DFT results

zinc blende gallium(III) arsenide, B–vacancy defect pair (B_Ga–v_Ga), charge state -3, Cs symmetry by r2SCAN meta-GGA -> mean bond length d_B–As from the defect B to its 4 nearest As atoms (64-atom host supercell, 1×1×1 k-mesh) 2.176 Å, net μ_spin 0 Bohr magnetons